We ran r2SCAN+rVV10 on SrBa₃N₄I₂ [P1] and found that its density of states within about 0.2 eV of the Fermi level is 0.456 states/eV per atom.